Computed values

* CsSeF6 [R-3m]: r2SCAN electrons per atom (filled shells, Cs 5p) 6.0, band centre from the valence band top (filled shells, Cs 5p) -6.25 eV, electrons per atom (filled shells, Se 4p) 1.4, band centre from the valence band top (filled shells, Se 4p) -7.84 eV, electrons per atom (filled shells, F 2p) 5.4, band centre from the valence band top (filled shells, F 2p) -4.35 eV
* MgTaF6 [P-1]: r2SCAN elastic constant (C44) 46.4 GPa, elastic constant (C55) 30.7 GPa, elastic constant (C66) 34.7 GPa, elastic constant (C14) -17.7 GPa, elastic constant (C15) -4.2 GPa, elastic constant (C16) 4.1 GPa